Computed values

With DFT (PBEsol), we obtain for ordered AlAs₀.₅P₀.₅ [R3m, #160] ((112̄0) in-plane biaxial strain of +1.5%) a lowest optical phonon at the zone centre (negative if imaginary) of 62.52 cm⁻¹, a mean electronic relative permittivity of 9.002 and a long-wavelength refractive index (mean over directions) of 3.000.